| Crystal | Space group | System | Functional | Remark | Surface energy σ [J/m2] |
|---|---|---|---|---|---|
| Be2Sn2AsP3 | C2 | (31-1) surface | r²SCAN+rVV10 | - | 1.12 |
| K2SnBi(100) surface | P21/m, no. 11 | - | r²SCAN | - | 0.30 |
| Ca2Cu7Al3(103) surface | P2/m, no. 10 | - | r²SCAN | - | 1.32 |
| AlSiCN(010) surface | Pmn21, no. 31 | - | r²SCAN | - | 2.34 |
| ScZr2N3(110) surface | I4/mmm, no. 139 | - | r²SCAN | - | 1.56 |
| Ho2Pt2Cd3 | Cmmm | (131) surface | r²SCAN | - | 0.96 |
| Sc6FeSb2(11-21) surface | P-62m, no. 189 | - | r²SCAN | - | 1.22 |
| Mg2Ni3Zn(21-30) surface | P63/mmc, no. 194 | treated as non-magnetic | r²SCAN | - | 1.66 |
| LuAl3C3(20-21) surface | P63/mmc, no. 194 | - | r²SCAN | may be polar | 2.08 |
| Sc6MnBi2 | P-62m | (10-10) surface | r²SCAN | - | 0.97 |
| ScInO3(10-17) surface | R-3, no. 148 | - | r²SCAN | - | 1.47 |
| Y4NiS3(111) surface | P2/c, no. 13 | treated as non-magnetic | r²SCAN | - | 1.03 |
| Sc3AlN2 | P63/mmc | (20-21) surface | GGA-PBEsol | - | 1.56 |
| Fe-langasite Sr3Fe3SbSi2O14(11-21) surface | - | - | r²SCAN+U+rVV10 | may be polar | 1.30 |
| VAlB(010) surface | Cmcm, no. 63 | - | r²SCAN | - | 1.40 |
| Mn3CoSi(201) surface | P213, no. 198 | - | r²SCAN | - | 2.04 |
| double perovskite Sr2EuSbO6(11-1) surface | - | - | r²SCAN | - | 1.15 |
| BaAlGeF(114) surface | P4/nmm, no. 129 | - | r²SCAN | - | 0.70 |
| Zr3TiN4 | R-3m | (01-15) surface | GGA-PBEsol | - | 1.98 |
| parkerite-type Ni3Bi2S2(001) surface | - | treated as non-magnetic | r²SCAN+rVV10 | - | 0.44 |
| CsLi6NbO6(10-11) surface | R-3m, no. 166 | - | r²SCAN | may be polar | 0.71 |
| ZrSi2-type HfSi2(131) surface | - | - | r²SCAN | - | 1.60 |
| orthorhombic WF6(110) surface | - | - | r²SCAN+rVV10 | - | 0.14 |
| NaSn4Te5(105) surface | Immm, no. 71 | - | r²SCAN+rVV10 | - | 0.30 |
| Cs8NaAu6(12-32) surface | R-3, no. 148 | - | r²SCAN | perhaps lowered by a distortion | 0.17 |
| Ca3ZnO(110) surface | I4/mcm, no. 140 | - | r²SCAN | - | 0.65 |
| Y2GeAs(010) surface | Cmcm, no. 63 | - | r²SCAN | - | 0.85 |
| FeCo4Ni4(301) surface | I4/mmm, no. 139 | - | r²SCAN | - | 2.25 |
| Y4Ge3(211) surface | I-43d, no. 220 | - | r²SCAN | - | 1.31 |
| Ni3C(01-12) surface | R-3c, no. 167 | treated as non-magnetic | r²SCAN | - | 2.00 |
| Ca4In3Ge4(20-1) surface | C2/m, no. 12 | - | r²SCAN+rVV10 | - | 0.77 |
| ordered InSb0.875As0.125(331) surface | F-43m, no. 216 | - | r²SCAN | - | 0.56 |